DFT results

Task: estimate the r2SCAN+U result for BaFe4O7 [P-31c].
Answer: density 4.91 g/cm³ and energy above competing phases -15 meV/atom